Calculated properties

[r²SCAN] EuIrCuZn (space group R3m): C12 = 77.17 GPa, C13 = 24.82 GPa, C33 = 100.2 GPa, C44 = 17.70 GPa, highest spin moment of any atom = 6.760 Bohr magnetons, Hill-averaged Poisson ratio = 0.305
[vdW-DF-cx] Al₄N₃P (space group P-43m): average volume per atom = 12.9 Å³/atom